Calculated properties

With RPBE//rev-vdW-DF2, we obtain for OH/CoSi2(111) adlayer system with Si termination (slab cell with a surface area of 1.12 nm²) (remark: not checked against measurements) a mean reaction energy per adsorbate for forming the adlayer from H2O(g) and H2(g), at 0.9 nm⁻² of -0.38 eV.

Calculations on CH-covered Mo(110) (slab cell with a surface area of 1.12 nm²) with optB88-vdW//rev-vdW-DF2 yield a mean reaction energy per adsorbate for forming the adlayer from CH4(g) and H2(g), at 14.3 nm⁻² of 1.15 eV.

With rev-vdW-DF2, we obtain for an adlayer of Cp on N-terminated ε-TaN(10-11) (slab cell with a surface area of 1.12 nm²) (remark: not checked against measurements; a forced packing, past saturation) a mean reaction energy per adsorbate for forming the adlayer from CH4(g) and H2(g), at 4.5 nm⁻² of 5.07 eV.

Calculations on an adlayer of OH on Rh(211) (1.07 nm² cell) with optB88-vdW//rev-vdW-DF2 yield a mean reaction energy per adsorbate for forming the adlayer from H2O(g) and H2(g), at 0.9 nm⁻² of -0.62 eV, a mean reaction energy per adsorbate for forming the adlayer from H2O(g) and H2(g), at 3.7 nm⁻² of -0.49 eV, a mean reaction energy per adsorbate for forming the adlayer from H2O(g) and H2(g), at 5.6 nm⁻² of -0.36 eV, a mean reaction energy per adsorbate for forming the adlayer from H2O(g) and H2(g), at 7.5 nm⁻² of -0.32 eV, a mean reaction energy per adsorbate for forming the adlayer from H2O(g) and H2(g), at 11.2 nm⁻² of -0.25 eV and a mean reaction energy per adsorbate for forming the adlayer from H2O(g) and H2(g), at 15.0 nm⁻² of -0.08 eV.

Calculations on NH2-covered Ir(211) (slab cell with a surface area of 1.09 nm²) with RPBE//rev-vdW-DF2 (remark: the surface itself rearranges; at best metastable in rev-vdW-DF2) yield a mean reaction energy per adsorbate for forming the adlayer from NH3(g) and H2(g), at 17.4 nm⁻² of 1.00 eV.

With RPBE//rev-vdW-DF2, we obtain for a layer of N adatoms on tetragonal MoSi2(110) with Mo/Si termination (slab cell with a surface area of 1.25 nm²) (remark: not checked against measurements; the surface itself rearranges; lies above a mixture of thinner and denser layers in rev-vdW-DF2; may be far too high, as forms that rebuild the surface were set aside) an adsorbate formation energy averaged over the layer, 12.8 nm⁻², with the chemical potential set by N2(g) of 0.11 eV.

With optB88-vdW//rev-vdW-DF2, we obtain for an atomic H adlayer on Si-terminated C49-TiSi2(021) (a < c < b) (slab cell with a surface area of 1.36 nm²) (remark: not checked against measurements) an adsorbate formation energy averaged over the layer, 18.4 nm⁻², with the chemical potential set by H2(g) of -0.15 eV.

Calculations on (CH3)3CN/Mo5Si3(110) adlayer system with Si termination (slab cell with a surface area of 1.68 nm²) with r2SCAN+rVV10//rev-vdW-DF2 (remark: not checked against measurements) yield a mean formation energy per adsorbate at 0.6 per nm², referenced to CH4(g), NH3(g) and H2(g) of 1.76 eV, a mean formation energy per adsorbate at 1.2 per nm², referenced to CH4(g), NH3(g) and H2(g) of 1.76 eV, a mean formation energy per adsorbate at 1.8 per nm², referenced to CH4(g), NH3(g) and H2(g) of 1.76 eV, a mean formation energy per adsorbate at 2.4 per nm², referenced to CH4(g), NH3(g) and H2(g) of 1.84 eV, a mean formation energy per adsorbate at 3.0 per nm², referenced to CH4(g), NH3(g) and H2(g) of 2.03 eV and a mean formation energy per adsorbate at 3.6 per nm², referenced to CH4(g), NH3(g) and H2(g) of 2.27 eV.

Calculations on CHC-covered Ru(10-11) (slab cell with a surface area of 0.93 nm²) with RPBE//rev-vdW-DF2 (remark: a forced packing, past saturation) yield a mean reaction energy per adsorbate for forming the adlayer from CH4(g) and H2(g), at 10.8 nm⁻² of 3.64 eV.

With r2SCAN+rVV10//rev-vdW-DF2, we obtain for an adlayer of SiCl on Si-terminated tetragonal WSi2(112) (1.24 nm² cell) (remark: not checked against measurements; the surface itself rearranges) a mean formation energy per adsorbate at 6.4 per nm², referenced to SiH4(g), HCl(g) and H2(g) of -1.23 eV and a mean formation energy per adsorbate at 10.5 per nm², referenced to SiH4(g), HCl(g) and H2(g) of -0.95 eV.

Calculations on an adlayer of CN on W(110) (1.14 nm² cell) with rev-vdW-DF2 yield a mean formation energy per adsorbate at 0.9 per nm², referenced to CH4(g), NH3(g) and H2(g) of 0.27 eV, a mean formation energy per adsorbate at 1.8 per nm², referenced to CH4(g), NH3(g) and H2(g) of 0.21 eV, a mean formation energy per adsorbate at 2.6 per nm², referenced to CH4(g), NH3(g) and H2(g) of 0.25 eV, a mean formation energy per adsorbate at 3.5 per nm², referenced to CH4(g), NH3(g) and H2(g) of 0.27 eV, a mean formation energy per adsorbate at 4.4 per nm², referenced to CH4(g), NH3(g) and H2(g) of 0.41 eV and a mean formation energy per adsorbate at 5.3 per nm², referenced to CH4(g), NH3(g) and H2(g) of 0.50 eV.

With r2SCAN+rVV10//rev-vdW-DF2, we obtain for an adlayer of RuCp on Al-terminated RuAl(100) (slab cell with a surface area of 1.61 nm²) (remark: not checked against measurements; the program warned about an electronic state) an integral formation energy per adsorbate at 4.3 nm⁻², Ru(s)/CH4(g)/H2(g) references of 6.10 eV.